Simulation summary

When Ni3Ir2Co5 (No. 156) is calculated with PET-OMat-S (machine-learned potential), the shear modulus (Hill average) is 99.72 GPa, the Young's modulus (Hill average) is 258.2 GPa, the elastic constant C11 is 372.8 GPa, the elastic constant C12 is 152.6 GPa, the elastic constant C13 is 119.4 GPa and the elastic constant C33 is 360.6 GPa.
We ran PBEsol+SOC on Hf4FeCu3 (No. 123) and found that its net moment is 0.08 μB/atom.
We ran PBEsol on MoBO4 (No. 82) (constrained to the CrBO4 lattice) and found that its computed band gap is 0.16 eV.
We ran PET-MAD-S 1.6 (machine-learned potential) on ordered PbMg0.5Hg0.5Te2 (No. 65) and found that its energy of formation is -0.47 eV/atom.